Simulation summary

Ni2Cu (P-3m1) / PBEsol+SOC / net magnetic moment μ 0.3 μB per atom
cubic Laves phase PuNi2 / GGA-PBEsol / net magnetic moment μ 1.7 μB per atom
RuBi2AlO6 (R-3) / PBEsol+SOC / net magnetic moment μ 0.1 μB per atom
ζ-dimanganese nitride / HSE (remark: doubtful: it relaxed to a cell whose proportions differ from the given one's by over 8%) / net magnetic moment μ 3.0 μB per atom
CrPd2Ag (P4/mmm), under 4 GPa / OFR2 / net magnetic moment μ 0.9 μB per atom
MgCrF5 (C2/c), on the lattice of MnCrF5 / HSEsol / net magnetic moment μ 0.4 μB per atom
Y3MnAl3Sn2 (P-62m) / r²SCAN / net magnetic moment μ 0.3 μB per atom
MgV2ZrO6 (R3), opposite spins on successive (0001) layers / r²SCAN (remark: doubtful: the run may have ended in a false, metastable or unconverged electronic or spin state) / net magnetic moment μ 0.0 μB per atom
Sc2NiAlO6 (R3) / mBEEF / net magnetic moment μ 0.1 μB per atom
Cr2Ru (P-3m1) / vdW-DF (remark: doubtful) / net magnetic moment μ 0.6 μB per atom
VPtS3Se (P3m1), opposite spins on successive (10-10) layers / r2SCAN+D3(BJ) / net magnetic moment μ 0.0 μB per atom
SmBi2O4Cl (P4/mmm) / HSE / net magnetic moment μ 0.6 μB per atom